Calculated properties

Crystal	Space group	Case	Theory	Remark	Energy change ΔE on forming the pair from isolated defects [eV]
Sr$_6$Au$_9$Ag$_3$Al$_{10}$Cd$_2$	No. 3	near configuration	DFT (PBEsol)	doubtful	0.072
Fe$_5$AgGe$_2$	No. 160	near configuration	r2SCAN meta-GGA	doubtful	0.359
MgCd$_7$Se$_4$Te$_4$	No. 8	near configuration	r2SCAN+D3(BJ)-ATM	doubtful: it includes the strain energy of another functional's geometry	-0.229
Cd$_4$GaP$_7$	No. 1	intermediate pair configuration	PET-OMAD-S (machine-learned potential)	-	-0.053
Hf9Se2S16	C2/m	close pair	PET-OMat-S (machine-learned potential)	doubtful: it includes the strain energy of another functional's geometry	0.009
Co$_3$Ni$_2$ZnSi$_9$	No. 12	near configuration	r2SCAN+rVV10	doubtful: it includes the strain energy of another functional's geometry	0.083
Ga$_5$SiP$_2$As$_3$Sb	No. 8	large pair separation	CHGNet 0.3.0 (machine-learned potential)	-	0.096
V$_4$O$_9$Br	No. 8	near configuration	DFT (PBEsol)	doubtful: the reference from which the result counts may be unsound	0.192